Computed values

crystal	system	method	remark	Hf 4f7/2 binding energy (referenced to the vacuum level of the adsorbate-free surface, calibrated to one measured line) [eV]
hydroxyl-covered monoclinic HfO₂(-111) with OH densities of 2.3 nm⁻² (terminal) and 2.3 nm⁻² (bridging)	surface Hf atom (bonded to 6 O, and to O of the adsorbate; 1.8 Å below the adsorbate-free surface's top heavy atom; one of 2 alike) beside the adsorbed product of the step O-Hf(OtBu)3* + H2O → O-Hf(OH)(OtBu)2* + tBuOH (earlier: Hf(OtBu)4 binds at O-H and loses OtBu as tBuOH), adsorbed at a surface density of 0.76 × 10¹⁴ per cm²	r²SCAN ΔSCF on r²SCAN+rVV10 geometries	its lab check passed, but had no case like this; its calibration, in a metal, may not carry over; the product may have lower forms; less sure for a transition metal in a compound	21.49